DFT results

At the r²SCAN level, the amorphous SiO$_2$/HfO$_2$ interface modified by an oxide layer of 75 at.% Lu and 25 at.% Dy on a cation basis (remark: a learned potential made the glass) shows a thickness increment Δt of 2.45 Å and a formation energy E$_f$ per cation (crystalline oxide reference) of 0.097 eV.
At the r²SCAN level, the amorphous SiO$_2$/HfO$_2$ interface modified by an oxide layer of 75 at.% Ba and 25 at.% Rb on a cation basis (remark: a learned potential made the glass) shows a thickness increment Δt of 3.08 Å and a formation energy E$_f$ per cation (crystalline oxide reference) of -1.54 eV.